Calculated properties

1. saddle point for the gas-phase RhCl3 + BBr3 → RhBrCl2 + BBr2Cl ligand-exchange reaction, step 2 of 2 on the singlet surface: ωB97X-D3(BJ) B-Cl distance (bond that the reaction forms) 1.78 Å, B-Cl Mayer bond order (bond that the reaction forms) 1.28
2. AlN, pair made of Ca substituting for Al and B substituting for Al, charge +1, spin 1, about C1 symmetry, nucleus: Al with 4 N at 1.87 to 1.90 Å, 4.31 Å from the atom with the most spin: HSE06 (remark: the isotropic part lacks core polarization) principal ²⁷Al hyperfine value (smallest in size) -13.5 MHz, principal ²⁷Al hyperfine value (middle in size) -14.8 MHz, principal ²⁷Al hyperfine value (largest in size) -15.3 MHz
3. GaN, pair made of a vacancy on the N sublattice and Ge substituting for Ga, charge +1, spin 1/2, about C3v symmetry, nucleus: Ge with 3 N at 1.92 Å, part of the defect and with the most spin: DD-PBE0 on HSE06 geometries quadrupole coupling eQVzz/h of ⁷³Ge 20.9 MHz, net spin on the atom (in its Voronoi cell) 0.296 electrons
4. W replacing Ga, with added H, close to the interface of the a-SiO2/a-InGaZnO4 heterostructure, model no. 2, d_int = 1.8 Å (in a-InGaZnO4, from interface #1): HSE06 (remark: one site in one model; includes a wider rearrangement of the stack; an unsure charge correction; the passivant doesn't stay bonded at the defect; not checked against measurements) binding energy (positive if bound) relative to a free H atom (charge +3 before and after) 1.84 eV, binding energy (positive if bound) relative to a free H atom (Fermi level at the VBM of amorphous InGaZnO4) 5.07 eV, binding energy (positive if bound) relative to a free H atom (Fermi level at mid-gap of amorphous InGaZnO4) 3.76 eV, binding energy (positive if bound) relative to a free H atom (Fermi level at the CBM of amorphous InGaZnO4) 2.45 eV
5. Ge4Se3S (space group #2), Sn substituting for S, ordered alloy: r2SCAN+rVV10 unpaired electrons (charge +4) 0.0, unpaired electrons (charge +2) 0.0, unpaired electrons (charge 0) 0.0
6. polar orthorhombic (Pca21) Hf0.5Zr0.5O2 with Al on 3.12% of the cation sites and P on 3.12% of the cation sites, stress-free, one quasi-random Hf15Zr15AlPO64 cell, uniform polarization reversal with oxygen crossing the cation planes, through Pbcm: HSE06 on r2SCAN+rVV10 geometries calculated band gap (at the transition state) 5.5 eV
7. surface reaction CH3CH(CH3)OH_ads → CH3CH(CH2)OH_ads + H_ads on Mo(110) with 2.7 × 10¹⁴ cm⁻² of preadsorbed CH2CHCH2, in-plane cell area 1.12 nm²: r2SCAN+rVV10//rev-vdW-DF2 (remark: the same calculation in rev-vdW-DF2 missed its lab check on clean surfaces' barriers) activation barrier from the adsorbed reactant 1.06 eV, energy of the transition state less that on the clean surface, both relative to the gas 0.72 eV
8. luzonite AlGa3As4 (space group #215), interstitial Au atom, ordered alloy: r2SCAN with HSE06 band edges (remark: a lower state may be missing; spin-orbit coupling matters here, and is left out; less sure for a partly filled d or f shell) transition level above valence band (+1/-1) 1.22 eV, transition level below conduction band (+1/-1) 0.45 eV
9. GaAlSb2 (space group P-4m2), interstitial Li, an ordered alloy: r2SCAN+rVV10 with HSE06 band edges (remark: a lower state may be missing) highest stable charge 1 e, lowest stable charge 0.00 e
10. OH-containing amorphous SiO2 (OH/Si molar ratio 1/6, cell composition Si36O75H6), reaction Si-OH + CH3OH → Si-OCH3 + H2O of one molecule with one Si-OH bond, local environment of one typical 1.61 Å bond: 4 O around the attacked Si, 1 H and 1 Si on the leaving O, whose remaining bond makes 123° with that bond: r2SCAN+rVV10 (remark: the glass is a bond-switching model) zero-point correction to the transition-state energy (relative to the free gas and the empty glass) 0.01 eV, zero-point correction to the reaction energy (from the free gas and the empty glass, with the by-product removed to the gas) -0.04 eV
11. H diffusion along the bcc W Σ3[1-10](112) STGB: PBEsol (remark: the same calculation in r2SCAN missed its lab check) energy of the substitutional H above the most stable state of H there 2.45 eV, energy of the interstitial H above the most stable state of H there 0.00 eV
12. Si3Ge (P-4m2) with N on 2.08% of the Ge sites (2.5×10²⁰ cm⁻³), ordered alloy, periodic array of neutral dopants, at the undoped r2SCAN lattice, site symmetry m, no spin-orbit coupling: LAK on r2SCAN geometries (remark: not checked against measurements; another form is close in energy, and other methods may prefer it) shift of the valence band edge on doping (aligned at the host's cores) -0.008 eV, spectral weight kept by the valence band edge 95 %, share of the valence band edge on N 0.6 %, spin splitting of the valence band edge (minority minus majority) -0.007 eV, shift of the conduction band edge on doping (aligned at the host's cores) -0.030 eV, spectral weight kept by the conduction band edge 61 %
13. a-InGaZnO4 with 6.9 surface OH sites per nm², band of the bend of OH bonded to Ga (the lower in wavenumber of 2 such; one mode per cell) at the reacting site before the step O-ZrCl3* + H2O → O-ZrCl2(OH)* + HCl (earlier: ZrCl4 binds at O-H and loses Cl as HCl), in-plane cell area of 1.2 nm²: r2SCAN+rVV10 (remark: not checked against measurements; one small patch, and a learned potential made the glass; other bonds also changed, which the equation doesn't show) infrared intensity (per cell, field normal to the surface) 12 km/mol
14. bare Cu2O(111), reaction InMe3 → InMe2* + Me* (dissociative adsorption), in-plane supercell area of 1.24 nm²: r2SCAN+rVV10 (remark: this method missed its lab check on barriers; a lower path may exist; a more strongly bound state lies off this path; the gas binds more strongly elsewhere, from where a barrier would be higher; the reference surface relaxed to a lower form; the surface rearranged as it relaxed) activation barrier (from the adsorbed state) 0.40 eV
15. Ir(111) (clean surface), surface Ir atom (bonded to 9 Ir, and to C of the adsorbate; 0.1 Å above the adsorbate-free surface's top heavy atom) beside the adsorbed product of the step NMe2* → MeN=CH2* + H* (earlier: NMe2 is adsorbed alone), areal coverage of 0.98 per square nanometer: RPBE ΔSCF on r2SCAN+rVV10 geometries (remark: its lab check passed, but had no case like this; the product may have lower forms) core-level Ir 4f7/2 binding energy (from the Fermi level, calibrated to one measured line) 60.51 eV, core-level Ir 4f7/2 binding-energy shift (relative to the substrate's own line) -0.29 eV
16. amorphous HfO2 surface with OH at an areal density of 6.7 nm⁻², surface O atom (bonded to H and Hf, and to Ta of the adsorbate; donating an H bond to O; 0.1 Å below the adsorbate-free surface's top heavy atom) beside intact adsorbed Ta(NMe2)5, areal coverage of 0.84 per square nanometer: HSE06 ΔSCF on r2SCAN+rVV10 geometries (remark: its lab check passed, but had no case like this; one small patch, and a learned potential made the glass; a bond of the surface opens) core-level O 1s binding energy (from the vacuum level of the adsorbate-free surface, calibrated to one measured line) 535.50 eV, core-level O 1s binding-energy shift (relative to the substrate's own line) 1.15 eV